| formula | symmetry | experiment | theory | result |
|---|---|---|---|---|
| CoPt3 | C2/m, No. 12 | - | DFT (PBEsol) | polycrystalline Poisson's ratio ν (Hill average) 0.325; isotropic aggregate VP 4.650 km/s; transverse acoustic velocity vT in polycrystalline form 2.366 km/s; ΘD (elastic) 326.8 K |
| AgInSn | Amm2 | - | DFT (PBEsol) | polycrystalline Poisson's ratio ν (Hill average) 0.376; isotropic aggregate VP 3.199 km/s; transverse acoustic velocity vT in polycrystalline form 1.425 km/s; ΘD (elastic) 169.7 K |
| Ca2GaGe | Amm2, No. 38 | - | DFT (PBEsol) | polycrystalline Poisson's ratio ν (Hill average) 0.200; isotropic aggregate VP 4.992 km/s; transverse acoustic velocity vT in polycrystalline form 3.056 km/s; ΘD (elastic) 344.9 K |
| NbNi | P2_1/m, No. 11 | - | DFT (PBEsol) | polycrystalline Poisson's ratio ν (Hill average) 0.347; isotropic aggregate VP 5.785 km/s; transverse acoustic velocity vT in polycrystalline form 2.798 km/s; ΘD (elastic) 390.1 K |
| fluorite-type CoSi2 | - | Debye temperature 520 K (calorimetric, low-temperature specific heat) | DFT (r2SCAN) | polycrystalline Poisson's ratio ν (Hill average) 0.311; isotropic aggregate VP 7.868 km/s; transverse acoustic velocity vT in polycrystalline form 4.117 km/s; ΘD (elastic) 591.0 K |
| rock-salt YSe | Fm-3m, No. 225 | - | PET-OMAD-S (machine-learned potential) | polycrystalline Poisson's ratio ν (Hill average) 0.358 |
| LiTiZnGa | Pmmm, No. 47 | - | DFT (PBEsol) | polycrystalline Poisson's ratio ν (Hill average) 0.264; isotropic aggregate VP 5.304 km/s; transverse acoustic velocity vT in polycrystalline form 3.002 km/s; ΘD (elastic) 405.4 K |
| TiRuAuPt | Pmmm | - | DFT (PBEsol) | polycrystalline Poisson's ratio ν (Hill average) 0.286; isotropic aggregate VP 5.187 km/s; transverse acoustic velocity vT in polycrystalline form 2.838 km/s; ΘD (elastic) 383.7 K |
| Au2AgAl | Immm, No. 71 | - | DFT (PBEsol) | polycrystalline Poisson's ratio ν (Hill average) 0.409; isotropic aggregate VP 3.630 km/s; transverse acoustic velocity vT in polycrystalline form 1.426 km/s; ΘD (elastic) 189.6 K |
| A15 Ta3Au | - | - | DFT (r2SCAN) | polycrystalline Poisson's ratio ν (Hill average) 0.337; isotropic aggregate VP 4.312 km/s; transverse acoustic velocity vT in polycrystalline form 2.139 km/s; ΘD (elastic) 274.2 K |
| TiNbAl4 | F-43m, No. 216 | - | DFT (PBEsol) | polycrystalline Poisson's ratio ν (Hill average) 0.202; isotropic aggregate VP 7.750 km/s; transverse acoustic velocity vT in polycrystalline form 4.738 km/s; ΘD (elastic) 622.9 K |
| Au3TlTiS4 | P-43m, No. 215 | - | PET-OMat-S (machine-learned potential) | polycrystalline Poisson's ratio ν (Hill average) 0.400; isotropic aggregate VP 2.843 km/s; transverse acoustic velocity vT in polycrystalline form 1.163 km/s; ΘD (elastic) 133.0 K |